crystal	case	theory	remark	result
stepped Si(001)-(2×1) with rebonded SB steps, H-terminated except at the reaction site	reaction SiHCl3(g) → SiHCl2* + Cl* (dissociative adsorption) at two neighbouring rebonded atoms at a step's foot (bare Si and bare Si), 4.73 nm² cell	transition-state theory on HSE06-D3(BJ)//r2SCAN+rVV10	r2SCAN+rVV10 missed its lab check on barriers; a barrierless path may exist; a lower path may exist	log10 of the surface reaction rate constant in s⁻¹, starting from the adsorbed state, at 800 °C 11.0; log10 of the surface reaction rate constant in s⁻¹, starting from the adsorbed state, at 1000 °C 11.3
surface decomposition of Al(CH3)ClI* to Al(CH3)I* + Cl* on the Al termination of Al3Ta(110)	-	RPBE//rev-vdW-DF2	no saddle was found on the path; the top lies below the separated reactants or products	barrier along the proposed path, relative to the adsorbed reactant 0.33 eV; maximum energy along the proposed reaction path, relative to the gas-phase reactant -0.85 eV
gas-phase dissociation AuCl(PMe3) → Au(PMe3) + Cl	-	B2GP-PLYP-D3(BJ)//ωB97X-D3(BJ)	not checked against measurements	D_0 4.66 eV
gas-phase dissociative ionization e⁻ + GeF4(thf) → GeF4⁺ + THF + 2 e⁻	thf: tetrahydrofuran	ωB97M-V//ωB97X-D3(BJ)	not checked against measurements	thermodynamic threshold (T = 0 K) 15.32 eV